Calculated properties

Task: estimate the PBE+U result for Gd6Ni2Ga (Immm).
Answer: computed Eg sampled on the k-grid (possibly larger than the full-zone gap, set to 0 when less than 0.1 eV) 0.00 eV

Q: What does PBE+U give for SVO4F (Pnma)?
A: The computed Eg sampled on the k-grid (possibly larger than the full-zone gap, set to 0 when less than 0.1 eV) is 1.78 eV.

Q: What does PBE+U give for KNiInF6 (Imma)?
A: The computed Eg sampled on the k-grid (possibly larger than the full-zone gap, set to 0 when less than 0.1 eV) is 3.75 eV.

Task: estimate the r²SCAN result for TlMnTiF7 (Cmcm).
Answer: computed Eg sampled on the k-grid (possibly larger than the full-zone gap, set to 0 when less than 0.1 eV) 1.85 eV

Q: What does PBE+U give for Cu4VMn3O8 (C2/m)?
A: The computed Eg sampled on the k-grid (possibly larger than the full-zone gap, set to 0 when less than 0.1 eV) is 0.00 eV.

Task: estimate the r²SCAN result for K2VCrF8 (P2/c).
Answer: computed Eg sampled on the k-grid (possibly larger than the full-zone gap, set to 0 when less than 0.1 eV) 0.97 eV

Q: What does PBE+U give for V4B6O15 (R3)?
A: The computed Eg sampled on the k-grid (possibly larger than the full-zone gap, set to 0 when less than 0.1 eV) is 2.19 eV.

Task: estimate the r²SCAN result for Y3CoO6 (Cmc21).
Answer: computed Eg sampled on the k-grid (possibly larger than the full-zone gap, set to 0 when less than 0.1 eV) 0.91 eV